{"compound": "diamond cubic Si", "space_group": "Fd-3m", "system": "Te on Si's site next to a vacancy of Si, charge +1, spin 1/2, about Cs symmetry, nucleus: Si with 4 Si at 2.36 Å, 3.81 Å from the atom with the most spin", "method": "r2SCAN on HSE06 geometries", "net spin on the atom (in its Voronoi cell) [electrons]": 0.036}